Calculated properties

Q: What does DFT-r2SCAN give for IrCu<sub>4</sub>Zn<sub>3</sub> in No. 71?
A: The volume is 12.5 Å^3/atom.

Task: estimate the DFT-r2SCAN result for BaPd<sub>2</sub>In<sub>2</sub> in No. 12.
Answer: In 5p PDOS per atom integrated over occupied states 2.2 and occupied In 5p band center relative to the Fermi level -2.33 eV